C7 Ge1 Si1 Sn1 (space group Cm)
functional: DFT-r2SCAN
hole effective mass m$_h$* harmonically averaged over directions: 0.372 m_e
SnGeSi$_8$–SnGeC$_8$ mixing energy (Cm endmembers as reference): -127.5 meV/atom

Ba1 Cd2 Rb2 S3 Se1 (space group Cm)
functional: DFT-PBEsol
remark: doubtful
hole effective mass m$_h$* harmonically averaged over directions: 1.005 m_e

Ba1 F1 Sb1 Se2 (space group P2$_1$/c), 2D slab, 1L
functional: r2SCAN+D3(BJ)
remark: doubtful
hole effective mass m$_h$* harmonically averaged over directions: 2.596 m_e

copper zinc germanium sulfide (space group C2)
functional: DFT-PBEsol
hole effective mass m$_h$* harmonically averaged over directions: 0.333 m_e